Calculated properties

Calculations on calcium-doped Hf0.5Zr0.5O2, antipolar orthorhombic phase (Pbca), 3.12% of cation sites doped, 1.56% of oxygen sites vacant as compensation (lattice-matched to the polar phase's (111) plane under +3% biaxial strain, own minimum-energy orientation, cation disorder from a single Zr16Hf15CaO63 SQS) with r2SCAN+rVV10 yield an effective coordination number of calcium of 6.2, a mean bond length around Ca of 2.357 angstrom, an effective coordination number of hafnium of 6.6, a mean bond length around Hf of 2.145 angstrom, an effective coordination number of zirconium of 6.6 and a mean bond length around Zr of 2.164 angstrom.